DFT results

| formula | space group | system | functional | remark | result |
|---|---|---|---|---|---|
| amorphous In-Zn oxide (In:Zn = 1:3) | - | Zn atom (bonded to 4 O; 2.57 Å from the defect) at an O vacancy holding two H (charge +2; as one H on metal and a hydroxyl; the missing O was bonded to 4 Zn; nearest metals Zn at 1.9 Å, Zn at 1.9 Å, Zn at 2.1 Å, Zn at 3.2 Å and Zn at 3.4 Å) | r2SCAN meta-GGA | such values missed their lab check; a learned potential made the glass | electric quadrupole interaction constant C_Q(⁶⁷Zn) 25.3 MHz; asymmetry parameter η of the electric field gradient tensor 0.83 |
| clean (010) surface of β-Ga2O3 | - | surface Ga atom (bonded to 3 O, and to O of the adsorbate; 0.2 Å below the adsorbate-free surface's top heavy atom) beside intact adsorbed MeOH, coverage 0.73 per nm² | r²SCAN+rVV10 | the surface is metastable, as it has a lower form | minimum Ga–O bond length 1.76 Å; maximum Ga–O bond length 1.86 Å; surface–adsorbate Ga–O bond length 1.95 Å |
| monoclinic ZrO2 | P21/c, monoclinic | germanium–fluorine complex (Ge_Zr–F_i), charge 0, spin 1/2, about C1 symmetry, nucleus: Zr with 8 O at 2.05 to 2.38 Å, 2.23 Å from the atom with the most spin | PBEsol on HSE06 geometries | a lower, rearranged state exists; the isotropic part lacks core polarization | b(⁹¹Zr) (axial hf coupling, A∥ = a + 2b) 0.36 MHz |
| BN | P63mc, hexagonal | wurtzite structure, in tension along [2-1-10], other stresses relaxed | r2SCAN meta-GGA | past the first instability in r2SCAN | transverse strain along [0001] at 17.5% tensile strain -0.8 %; transverse strain along [0001] at 20% tensile strain -0.9 %; transverse strain along [0001] at 22.5% tensile strain -0.9 %; transverse strain along [0001] at 25% tensile strain -1.0 %; transverse strain along [0001] at 27.5% tensile strain -1.0 % |
| wurtzite AlN | P63mc, hexagonal | magnesium–zinc complex (Mg_Al–Zn_Al), charge -1, spin 1/2, about Cs symmetry, nucleus: Mg with 4 N at 2.00 to 2.07 Å, part of the defect, 2.05 Å from the atom with the most spin | HSE06 hybrid DFT | the isotropic part lacks core polarization | principal value of A(²⁵Mg) with the lowest magnitude 1.85 MHz; intermediate-magnitude principal value of the ²⁵Mg hyperfine tensor 4.65 MHz; largest-magnitude principal value of the ²⁵Mg hyperfine tensor 4.76 MHz |
| MoSi2 | I4/mmm | Cl trapped at a vacancy of Si, Cl next to 5 Mo and 9 Si, including the vacancy's formation, Cl taken from Cl2 gas, removed Si referred to the pure element | r2SCAN meta-GGA | not checked against measurements; vacancy energies converge slowly with the cell's size in this crystal | solution energy without ZPE correction 3.70 eV; heat of solution with zero-point correction 3.73 eV |
| amorphous La2Si2O7 | - | reaction Si-O + HBr → Si-Br + H-O of one molecule with one Si-O bond, at one 1.66 Å bond picked for a low transition state, with the attacked Si bonded to 4 O, and the leaving O to 2 Si at an angle of 123° to the bond | r²SCAN+rVV10 | a learned potential made the glass; other bonds change too | zero-point energy correction to the reaction energy (relative to the free gas and the empty glass) 0.15 eV |
| non-crystalline In–Ga–Zn oxide with [In]:[Ga]:[Zn] = 1:1:2 | - | O atom (bonded to 2 In, 1 Ga and 1 Zn; 3.41 Å from the defect) at interstitial H (charge -1; as a hydroxyl; nearest metals Zn at 2.4 Å, Zn at 2.5 Å, Zn at 2.6 Å, Zn at 2.7 Å and In at 2.8 Å) | r2SCAN meta-GGA | not checked against measurements; a learned potential made the glass; it may ionize in a larger cell; metals trap two of the electrons, and in HSE06 such forms are almost never as stable as charge +1; without the cell's charged background, about 0.2 eV higher per unit of positive charge; with the core hole its sign may differ | initial-state O 1s core-level binding energy shift relative to the O average in the defect-free film -0.19 eV; defect-induced initial-state shift in the O 1s binding energy of the same atom -0.04 eV |
| antipolar Pbca phase of ZrO2 with Ge and Sn substituted on 3.12% and 3.12% of the cation sites, respectively | - | stress-free, one quasi-random Zr30GeSnO64 cell | r²SCAN+rVV10 | not checked against measurements | pseudocubic short-axis length 5.027 Å; pseudocubic lattice parameter bpc, with apc ≤ bpc ≤ cpc 5.074 Å; long-axis lattice parameter of the pseudocubic cell 5.243 Å |
| SiC | P63mc, hexagonal | Cu_Si at the Si core of the basal-plane 90° Shockley partial dislocation, 4H polytype, Burgers vector 1/3⟨1-100⟩, line along ⟨11-20⟩, glide plane (0001), core structure: glide set, with the single-period reconstruction, one defect per 12.3 Å of line | HSE06 on r²SCAN geometries | not checked against measurements | equilibrium charge state q at the dislocation core for EF = E_VBM + Eg/2 -1 e; thermodynamically stable defect charge state in bulk, midgap Fermi level -1 e; ε(+1/0) − E_VBM,bulk at the core 1.25 eV; ε(0/-1) − E_VBM,bulk at the core 1.41 eV; ε(+1/0) − E_VBM in the bulk 0.05 eV; ε(0/-1) − E_VBM in the bulk 1.23 eV |
| a shorted capacitor of polar (Pca21) ZrO2 (001) between C-ended TiC(111) electrodes | - | 8 cation planes thick, rock-salt TiC strained to fit the film, single domain, polarization counted from cubic fluorite | r²SCAN+rVV10 | not checked against measurements | lower principal value of the electrode's lattice-mismatch strain when fitted to the film (positive if stretched) -0.6 %; first principal strain ε1 of the electrode lattice-matched to the film (tension positive) -0.4 % |
| bare Ti(0001) | - | Cl atom (in Cl4Mo; bonded to Mo, and to 3 Ti of the surface; one of 3 alike) of the adsorbed product of the step MoCl5 → MoCl4* + Cl*, coverage 0.84 per nm² | PBEsol ΔSCF on r²SCAN+rVV10 geometries | not checked against measurements; the product may have lower forms | BE(Cl 2p3/2) + Φ(adsorbate-free surface) − BE(Cl 2p3/2, Cl bonded to H in HCl gas) -2.86 eV |